Computed values

PW91 gives L12 Fe3Ni (Pm-3m) (remark: doubtful: it includes the strain energy of another functional's geometry) a mixing energy relative to Ni and Fe in the Fm-3m structure of -55.90 meV per atom.